First-principles data

r2SCAN run on Fe2Al3Si (iron aluminum silicide) in No. 227 finished: average Bader volume per Fe atom = 20.1 Å³, average Bader volume per Al atom = 7.6 Å³, average Bader volume per Si atom = 14.2 Å³
r2SCAN run on Mg13Au2 intermetallic in No. 2 finished: average Bader volume per Mg atom = 16.2 Å³, average Bader volume per Au atom = 58.0 Å³
r2SCAN run on Nd4Si3S12 in No. 161 finished: average Bader volume per Nd atom = 19.0 Å³, average Bader volume per Si atom = 5.5 Å³, average Bader volume per S atom = 27.7 Å³
r2SCAN run on ordered PbZr0.75Ti0.25O3 in No. 8 finished: average Bader volume per Pb atom = 21.2 Å³, average Bader volume per Zr atom = 10.1 Å³, average Bader volume per Ti atom = 7.3 Å³, average Bader volume per O atom = 13.6 Å³
r²SCAN+rVV10 run on CuInHfTe2Se in Cmcm finished: average Bader volume per Cu atom = 14.1 Å³, average Bader volume per In atom = 25.8 Å³, average Bader volume per Hf atom = 14.4 Å³, average Bader volume per Te atom = 35.2 Å³, average Bader volume per Se atom = 26.3 Å³
r²SCAN+U run on Ca2La8Cr5Ti5O30 in No. 2 finished: average Bader volume per Ca atom = 11.9 Å³, average Bader volume per La atom = 17.4 Å³, average Bader volume per Cr atom = 7.3 Å³, average Bader volume per Ti atom = 7.2 Å³, average Bader volume per O atom = 12.0 Å³
r2SCAN run on ScCo2Ga3 intermetallic in No. 63 finished: average Bader volume per Sc atom = 11.8 Å³, average Bader volume per Co atom = 14.2 Å³, average Bader volume per Ga atom = 15.8 Å³
r2SCAN run on CmZnAl3 in No. 107 finished: average QTAIM atomic volume of Cm = 22.1 Å³, average Bader volume per Zn atom = 24.6 Å³, average Bader volume per Al atom = 16.3 Å³
r2SCAN run on SrMgZn2Ga intermetallic in No. 107 finished: average Bader volume per Sr atom = 20.7 Å³, average Bader volume per Mg atom = 10.3 Å³, average Bader volume per Zn atom = 26.0 Å³, average Bader volume per Ga atom = 28.0 Å³
r2SCAN run on Hf4Ni2S (hafnium nickel sulfide) in No. 12 finished: average Bader volume per Hf atom = 16.2 Å³, average Bader volume per Ni atom = 19.5 Å³, average Bader volume per S atom = 19.6 Å³
r2SCAN run on CaMg9Au2 intermetallic in No. 141 finished: average Bader volume per Ca atom = 18.3 Å³, average Bader volume per Mg atom = 12.7 Å³, average Bader volume per Au atom = 59.1 Å³
r2SCAN run on Ag4AuZn5 intermetallic in No. 123 finished: average Bader volume per Ag atom = 17.8 Å³, average Bader volume per Au atom = 20.1 Å³, average Bader volume per Zn atom = 12.8 Å³